DFT results

| Compound | Space group | System | Functional | Result | experiment |
|---|---|---|---|---|---|
| Mo4S6SeTe | Pm | at 8 GPa | SevenNet-l3i5+D3(BJ) (machine-learned potential) | volume per atom 16.7 A^3/atom | - |
| BaAg2HfTe4 | Cmm2 | at 4 GPa | GGA-PBE | volume per atom 30.8 A^3/atom | - |
| ordered InP0.75As0.25 | R-3m | - | GGA-PBEsol | unit cell dimension a 3.892 angstrom; c lattice constant 38.26 angstrom; mass density 6.225 g/cm3; average distance from each atom to its closest neighbor 2.732 angstrom; shortest P nearest-neighbour distance 2.710 angstrom; distance from phosphorus to the furthest atom in its first coordination sphere 2.755 angstrom | - |
| rock-salt NbC | Fm-3m | - | GGA-PBE | mean density of states in a window of roughly ±0.2 eV centred on E_F 0.370 states/eV per atom; Fermi velocity averaged over the Fermi surface 8.078 10⁵ m/s | - |
| LaYRu4As4 | C2/m | on the lattice of LaYRu4P4 | MS2 | computed electronic band gap 0.00 eV | - |
| Fe6CoNi5 | P4/mmm | - | GGA-PBEsol | ΔE_f -0.03 eV per atom | - |
| rhombohedral aluminum carbide | - | - | DFT-LDA | unit cell dimension a 3.312 angstrom; c lattice constant 24.77 angstrom; mass density 3.048 g/cm3; average distance from each atom to its closest neighbor 1.950 angstrom | a = 3.32, c = 24.95 Å (D7_1), density 2.95 g/cm³ (D71) |
| MnFePdNi5 | P4/mmm | -1.6% biaxial strain in the (100) plane | MACE-MPA-0 (machine-learned potential) | volume per atom 11.8 A^3/atom | - |